* solid Ga(PMe3)H3, molecular solid, P21/m, 2 f.u. per primitive cell: rev-vdW-DF2 (remark: this method missed its lab check on differences between like compounds) ZPE(gas) − ZPE(crystal) -4.8 kJ/mol
* solid Zr(C5H4Me)2Cl2, molecular crystal, space group Pnma, 4 formula units per primitive cell, hypothetical packing copied from the Hf analogue: rev-vdW-DF2 (remark: this method missed its lab check on differences between like compounds) ZPE(gas) − ZPE(crystal) -3.5 kJ/mol
* solid-to-gas conversion of 1/2 Mo2O2Cl8 into MoCl4O, molecular crystal in the P-1 structure, primitive cell of 1 formula unit: rev-vdW-DF2 (remark: this method missed its lab check on differences between like compounds) ZPE(gas) − ZPE(crystal) -2.3 kJ/mol
* solid Si5H8Cl4 (SMILES Cl[SiH2][Si]([SiH2]Cl)([SiH2]Cl)[SiH2]Cl), molecular crystal in the I-4 structure, primitive cell of 1 formula unit: rev-vdW-DF2 (remark: this method missed its lab check on differences between like compounds) ZPE(gas) − ZPE(crystal) -6.7 kJ/mol